{"compound": "Cs2ScCl5", "space_group": "#123", "method": "r2SCAN", "elastic modulus C33 [GPa]": 53.13, "elastic modulus C44 [GPa]": 7.59, "polycrystalline Poisson's ratio ν (Hill average)": 0.244, "longitudinal sound speed in the polycrystalline material [km s⁻¹]": 2.863, "polycrystalline transverse sound velocity [km s⁻¹]": 1.665, "Debye temperature from elastic wave velocities [K]": 167.4}
{"compound": "Ag3VTe4", "space_group": "P-43m", "method": "PET-OMAD-S (machine-learned potential)", "cell volume per atom [Å³/atom]": 31.9}
{"compound": "Cr2Te2ClI", "space_group": "Pmm2", "method": "optB88-vdW", "density of states N(E) averaged over approximately EF ± 0.2 eV [states/eV per atom]": 0.264, "spin polarization near the Fermi level [%]": 72.85, "maximum spin magnetic moment on a single atom [Bohr magnetons]": 3.134}
{"compound": "VTe2", "space_group": "P-6m2", "system": "on the lattice of MoTe2", "method": "PBEsol+DMFT", "maximum long-time d-shell magnetic moment in the paramagnetic phase [Bohr magnetons]": 0.791, "maximum instantaneous local moment of a d shell [Bohr magnetons]": 2.010, "m*/m_band": 1.815}
{"compound": "BaSrYTaO6", "space_group": "#82", "method": "LAK", "remark": "doubtful: it includes the strain energy of another functional's geometry", "ΔHf [eV per atom]": -3.53}
{"compound": "V3NbNi2", "space_group": "P4/mmm", "method": "SevenNet-l3i5 (machine-learned potential)", "remark": "without LO-TO splitting", "ω_max(Γ) [cm^-1]": 232}
{"compound": "silane (SiH4)", "space_group": "#15", "system": "at a pressure of 8 GPa", "method": "r2SCAN+D3(BJ)", "strong-absorption onset (α = 10 μm⁻¹) [eV]": 6.350, "reflectivity at 589 nm [%]": 10.75, "refractive index at 589 nm": 1.976, "k (589 nm)": 0.000, "refractive index at 193 nm": 2.929, "k (193 nm)": 0.178}
{"compound": "Ag2CeN2", "space_group": "P-3m1", "method": "r2SCAN+D4", "ΔHf [eV per atom]": -0.41}